Calculated properties

Calculations on a neutral antimony monovacancy (V_Sb) (site 3 of 7) in GeSb₇Ti₄ (space group Pm, monoclinic) (24-atom host supercell, chemical potentials taken from the elemental phases) with DFT (LDA) (remark: doubtful: it includes the strain energy of another functional's geometry) yield a defect formation enthalpy ΔH_f of 2.29 eV.
With hybrid DFT (HSE06), we obtain for a magnesium dopant on a silver site (Mg_Ag) (4-fold site) in Ag₃Al₄Ba₂Ga (space group P4̄m2, tetragonal) (Mg doping level: 8.33%) an electronic DOS in a window of about ±0.4 eV centered on the Fermi energy of 0.466 states/eV per atom.